[r²SCAN] In2 Pd1 Pt9 in P4/mmm: average Bader volume of Pd = 13.7 Å3, average Bader volume of Pt = 16.8 Å3, average Bader volume of In = 12.6 Å3